Calculated properties

- amorphous HfO2 with a RuSc metal gate: r2SCAN with HSE06 band edges (remark: a learned potential made the glass; doubtful) hole barrier 4.39 eV
- amorphous SiO2 with a Cd3Ru metal gate: r2SCAN with HSE06 band edges (remark: a learned potential made the glass; doubtful) hole barrier 5.53 eV
- amorphous SiO2 with an Al metal gate: r2SCAN with HSE06 band edges (remark: a learned potential made the glass; doubtful) hole barrier 5.33 eV
- HfLu on amorphous ZrO2: r2SCAN with HSE06 band edges (remark: a learned potential made the glass; doubtful) hole barrier 4.30 eV
- amorphous AlLaO3/GaN stack: r2SCAN with hybrid band edges (remark: a learned potential made the glass) hole barrier 0.904 eV
- BiOCl monolayer/PdBi2 interface: r2SCAN+rVV10 with HSE06 band edges (remark: this method failed a lab check: a barrier's change between two contacts, against spectra) hole barrier 3.84 eV
- amorphous Al2O3 with a Pb3Ta metal gate: r2SCAN with HSE06 band edges (remark: a learned potential made the glass; doubtful) hole barrier 4.17 eV
- amorphous Al0.8Nb0.2O1.7/GaN stack: r2SCAN with hybrid band edges (remark: a learned potential made the glass) hole barrier 1.41 eV